Computed values

* monoclinic NiCu₃Al₃ (Cm, No. 8), -2.25% uniaxial strain along [010]: DFT (PBEsol) longest Ni bond length in the first coordination shell 3.100 Å, average transverse strain 1.189 %
* monoclinic Ru₂CoNiSi₈ (Cm, No. 8), -3% uniaxial strain along [001]: r2SCAN meta-GGA longest Ni bond length in the first coordination shell 2.388 Å, average transverse strain 1.136 %
* CoNiCuSn (P21/m), -0.75% uniaxial strain along [001]: DFT (PBE) longest Ni bond length in the first coordination shell 2.957 Å, average transverse strain 0.263 %
* Ru2IrNi (P2/m), at 10 GPa: DFT (PBEsol) longest Ni bond length in the first coordination shell 2.629 Å, change in cell volume -2.832 %
* monoclinic Ni₄Ag₃In₃ (P2/m, No. 10), +2.25% biaxial strain in the (100) plane: DFT (PBE) longest Ni bond length in the first coordination shell 3.038 Å, out-of-plane strain normal to (100) -1.471 %
* orthorhombic MnFe₃Co₂Ni₂ (Fmmm, No. 69): DFT (PBE) longest Ni bond length in the first coordination shell 3.083 Å
* orthorhombic nickel monosilicide (Pnma, No. 62): DFT (PBEsol) longest Ni bond length in the first coordination shell 2.655 Å
* monoclinic PdNiGeSi (Pm, No. 6), +1.5% biaxial strain in the (001) plane: DFT (PBEsol) longest Ni bond length in the first coordination shell 2.919 Å, out-of-plane strain normal to (001) -1.585 %
* orthorhombic Co₂PtNi (Cmmm, No. 65), -2.25% uniaxial strain along [001]: DFT (PBEsol) longest Ni bond length in the first coordination shell 2.554 Å, average transverse strain 0.569 %
* monoclinic ordered NiGe₀.₅Si₀.₅ (P2₁/m, No. 11), -2% biaxial strain in the (001) plane: DFT (PBEsol) longest Ni bond length in the first coordination shell 2.830 Å, out-of-plane strain normal to (001) 2.264 %
* δ-Ni₅Ga₃, -2% uniaxial strain along [001]: DFT (PBEsol) longest Ni bond length in the first coordination shell 2.601 Å, average transverse strain 0.779 %
* ScNbNi2 (Pm), +3% uniaxial strain along [001]: DFT (PBE) longest Ni bond length in the first coordination shell 3.062 Å, average transverse strain -1.155 %
* monoclinic ordered NiSi₀.₂₅Ge₀.₇₅ (Pm, No. 6), at 3 GPa: DFT (PBEsol) longest Ni bond length in the first coordination shell 2.785 Å, change in cell volume -1.774 %
* orthorhombic FeNiB (Fmmm, No. 69): DFT (PBE) longest Ni bond length in the first coordination shell 2.707 Å
* monoclinic CoNiGeSi (P2₁, No. 4), +1.6% biaxial strain in the (001) plane: DFT (PBE) longest Ni bond length in the first coordination shell 2.861 Å, out-of-plane strain normal to (001) -1.608 %
* orthorhombic MnCoPtNi₅ (Pmmm, No. 47), -0.5% biaxial strain in the (001) plane: DFT (PBE) longest Ni bond length in the first coordination shell 2.606 Å, out-of-plane strain normal to (001) 0.364 %
* monoclinic Pt₂NiCu₃ (Cm, No. 8), -2% biaxial strain in the (001) plane: DFT (PBEsol) longest Ni bond length in the first coordination shell 2.830 Å, out-of-plane strain normal to (001) 1.609 %
* monoclinic Co₂Ni₃Si₁₀ (C2/m, No. 12), +1% biaxial strain in the (001) plane: DFT (PBE) longest Ni bond length in the first coordination shell 2.387 Å, out-of-plane strain normal to (001) -0.894 %
* orthorhombic CuCoPtNi (Pmmm, No. 47), +0.75% biaxial strain in the (100) plane: DFT-LDA longest Ni bond length in the first coordination shell 2.567 Å, out-of-plane strain normal to (100) -0.925 %
* monoclinic Li₂NiAlO₄ (C2/m, No. 12), +1.5% biaxial strain in the (001) plane: DFT (PBEsol) longest Ni bond length in the first coordination shell 1.986 Å, out-of-plane strain normal to (001) -0.939 %
* monoclinic ordered NiP₀.₅As₀.₅ (C2/m, No. 12), at 6 GPa: DFT (PBEsol) longest Ni bond length in the first coordination shell 2.555 Å, change in cell volume -3.269 %
* orthorhombic nickel monogermanide: DFT (PBEsol) longest Ni bond length in the first coordination shell 2.770 Å
* orthorhombic Fe₂Co₃PtNi₂ (Pmmm, No. 47), -2% biaxial strain in the (001) plane: DFT (PBEsol) longest Ni bond length in the first coordination shell 2.555 Å, out-of-plane strain normal to (001) 2.462 %
* monoclinic Hf₂TiNiSi₈ (Pm, No. 6), +3% biaxial strain in the (001) plane: DFT (PBEsol) longest Ni bond length in the first coordination shell 2.441 Å, out-of-plane strain normal to (001) -2.981 %
* Ni4B3 (Pnma), -3% biaxial strain in the (001) plane: r2SCAN meta-GGA longest Ni bond length in the first coordination shell 2.653 Å, out-of-plane strain normal to (001) 3.164 %
* B33 ZrNi, at 10 GPa: DFT (PBEsol) longest Ni bond length in the first coordination shell 2.682 Å, change in cell volume -5.768 %
* orthorhombic Hf₃Ni₂Si₃ (Cmcm, No. 63), -2% biaxial strain in the (001) plane: DFT (PBEsol) longest Ni bond length in the first coordination shell 2.353 Å, out-of-plane strain normal to (001) 1.461 %
* Fe3Ni2 (C2/m), -2.25% uniaxial strain along [001]: DFT (PBEsol) longest Ni bond length in the first coordination shell 2.816 Å, average transverse strain 0.409 %
* NiAl4 (C2/m), at 10 GPa: DFT-LDA longest Ni bond length in the first coordination shell 2.699 Å, change in cell volume -8.385 %
* Ni3Fe (Pmmn), +3% biaxial strain in the (001) plane: DFT (PBE) longest Ni bond length in the first coordination shell 2.610 Å, out-of-plane strain normal to (001) -2.275 %
* orthorhombic MnFe₂Co₄Ni₅ (Pmm2, No. 25), +1.6% biaxial strain in the (001) plane: DFT (PBE) longest Ni bond length in the first coordination shell 2.546 Å, out-of-plane strain normal to (001) -1.947 %
* orthorhombic Ti₂PtNiSi₂ (Pmn2₁, No. 31), +0.75% biaxial strain in the (010) plane: DFT (PBEsol) longest Ni bond length in the first coordination shell 2.887 Å, out-of-plane strain normal to (010) -0.633 %